Compound; Space group; System; Method; Remark; Result
Nb6MoCr; I4/mmm; (100) slab, 6.8 Å thick layer; DFT (PBEsol); -; "DOS within ~0.2 eV of EF 1.184 states/eV per atom; spin polarization near the Fermi level -1.29 %; maximum local spin moment 1.515 μ_B"
V4SnC2Se; P-6m2; (11-20) slab, 4.6 Å thick layer; rev-vdW-DF2; doubtful: it includes the strain energy of another functional's geometry; surface energy γ 2.1 J m-2
Sr2NiWO6; I4/m; Fe substituting for Ni (Fe_{Ni}), 1 out of 4; DFT (PBEsol); -; substitution energy -0.4 eV
MgScTi4Co6; I4/mmm; -; MACE-MPA-0 (machine-learned potential); -; "transverse sound velocity vt of the polycrystalline aggregate 3.093 km/s; Debye temperature ΘD from the average sound velocity 431.0 K"
Sr2CaPd4Sb3; P-4m2; neutral Pd vacancy defect (Vac_{Pd}) (site 3 of 3), cell size N_atoms = 30; hybrid DFT (HSE06); -; DOS within ~0.4 eV of EF 0.359 states/eV per atom
rock salt NbC; Fm-3m; -; mBEEF; -; DOS within ~0.4 eV of EF 0.358 states/eV per atom
NbPd14Au; P4/mmm; neutral Nb on the Pd site (Nb_{Pd}) (site 2 of 5), cell size N_atoms = 32; DFT (PBEsol); -; DOS within ~0.4 eV of EF 0.959 states/eV per atom
CuTa2O6; P-1; (100) slab, 3.6 Å thick layer; DFT (PBEsol); not the ground state; IP 5.8 eV
TlCO2H; Pnna; (001) slab, 11.7 Å thick layer; DFT (r2SCAN); -; IP 6.5 eV
SrMg2Zn2In2; R-3m; (11-20) slab, 9.2 Å thick layer; PET-MAD-S 1.6 (machine-learned potential); -; surface energy γ 0.7 J m-2
MgY2S4; Cmc21; neutral S interstitial (S_{i}), 42-atom cell, μi = μi(pure element); hybrid DFT (HSE06); doubtful: it includes the strain energy of another functional's geometry; E_form 1.5 eV
TiRhP; P-62m; -; HSEsol; -; DOS within ~0.2 eV of EF 0.312 states/eV per atom
NbCu2; P63/mmc; (10-10) slab, 12.5 Å thick layer; DFT (PBEsol); -; work function Φ 4.3 eV
Mg3V2O8; Cmce; Ge substituting for vanadium (Ge_{V}), 1 out of 4; DFT (PBEsol); -; substitution energy 4.7 eV
Y2FePt3Si4; C222; Ga substituting for Si (Ga_{Si}) (site 1 of 3), 1 out of 12; hybrid DFT (HSE06); -; substitution energy 0.1 eV
La2ZnGe; Fm-3m; -; hybrid DFT (HSE06); -; DOS within ~0.4 eV of EF 0.515 states/eV per atom
RbLiPdF6; P312; (11-20) surface, 7.9 Å film; BEEF-vdW; -; CBM depth below vacuum 7.4 eV
RhPtGa4; P4/mmm; -; DFT (r2SCAN); -; DOS within ~0.4 eV of EF 0.425 states/eV per atom
V4AuC3; P63/mmc; Ga substituting for Au (Ga_{Au}), 25% Ga substitution; vdW-DF-C09; -; DOS within ~0.4 eV of EF 0.531 states/eV per atom
Fe2GeSi; P4/mmm; (110) surface, 9.9 Å film; DFT (PBEsol); -; "nearest-neighbor distance averaged over all atoms 2.366 Å; height difference between the highest and lowest nuclei in the film 8.460 Å; smallest interatomic separation 2.332 Å"
Zr2TiGa2; P4/mbm; (100) slab, 7.0 Å thick layer; hybrid DFT (HSE06); -; calculated bandgap energy 0.0 eV
Ga7AlTeSe7; P3m1; -; r2SCAN+D3(BJ); -; "unit cell dimension a 3.795 Å; lattice parameter c 32.49 Å"
ordered Mg0.25Cd0.75S; P-4m2; Al substituting for Mg (Al_{Mg}), 1 out of 4; hybrid DFT (HSE06); -; "calculated largest energy gap near the Fermi level 2.332 eV; calculated highest occupied to lowest unoccupied eigenvalue gap 0.000 eV"
Pd5HgP; P4/mmm; Zn substituting for Hg (Zn_{Hg}), 1 out of 4; PET-MAD-S 1.6 (machine-learned potential); -; substitution energy -0.6 eV